Computed values

| formula | space group | system | functional | remark | result |
|---|---|---|---|---|---|
| tetragonal scandium oxyfluoride | P4₁2₁2 | point defect P_{O}, 1/16 substitution | DFT-LDA | doubtful: it includes the strain energy of another functional's geometry | substitution energy 8.2 eV |
| GeNiTi | - | (110)-oriented film, thickness ≈ 8 Å, indices referred to the ordered cell | r2SCAN meta-GGA | - | ionization potential 4.2 eV |